MACE-MPA-0 (machine-learned potential) predicts that a nickel-on-copper substitution (Ni_Cu) in tetragonal CuLa4Zn in P4/mmm, No. 123 (site fraction 1/4) has an energy of substitution of -0.14 eV.
r²SCAN gives an iridium-on-rhodium substitution (Ir_Rh) in tetragonal CrFeGa2Rh4 in P4/mmm, No. 123 (site fraction 1/16) an energy of substitution of 0.30 eV.
HSE gives a zinc-on-germanium substitution (Zn_Ge) (site 2 of 2) in monoclinic Ag4CdGe2S7 in Cc, No. 9 (site fraction 1/4) an energy of substitution of 1.61 eV.
MACE-MPA-0 (machine-learned potential) gives a silicon-on-arsenic substitution (Si_As) in tetragonal As2MgPd7Te2 in I4/mmm, No. 139 (site fraction 1/4) an energy of substitution of 0.01 eV.
PET-MAD-S 1.6 (machine-learned potential) gives a bismuth-on-tin substitution (Bi_Sn) in tetragonal At2Cl2Cs2Sn in I4/mmm, No. 139 (site fraction 1/5) an energy of substitution of 0.75 eV.
SG4 predicts that Sb substituting for Au in Ti3AuH3 in Pm-3n (1 in 4) has an energy of substitution of -0.16 eV.
optB88-vdW gives a palladium-on-platinum substitution (Pd_Pt) (next to 6 Pt and 6 Rh) in monoclinic Pt7Rh5 in C2/m, No. 12 (site fraction 1/21) (remark: doubtful: it includes the strain energy of another functional's geometry) an energy of substitution of 0.11 eV.
HSE gives a zinc-on-silicon substitution (Zn_Si) in tetragonal CaCo2GeSi in I4mm, No. 107 (site fraction 1/5) (remark: doubtful: it includes the strain energy of another functional's geometry) an energy of substitution of 2.03 eV.
HSE gives a lead-on-indium substitution (Pb_In) (site 2 of 3) in orthorhombic In5MgZr2 in Pbam, No. 55 (site fraction 1/20) (remark: doubtful: it includes the strain energy of another functional's geometry) an energy of substitution of 0.86 eV.
r2SCAN+D3(BJ) gives a nitrogen-on-sulfur substitution (N_S) (site 3 of 3) in monoclinic Ca6S5 in C2/m, No. 12 (site fraction 1/15) an energy of substitution of 3.01 eV.
HSE gives a lead-on-bismuth substitution (Pb_Bi) in monoclinic BiGeSe2Y4 in P2/m, No. 10 (site fraction 1/4) an energy of substitution of 0.81 eV.
GGA-PBEsol predicts that a lead-on-gallium substitution (Pb_Ga) in rhombohedral CGaTi3 in R-3m, No. 166 (site fraction 1/7) has an energy of substitution of 0.79 eV.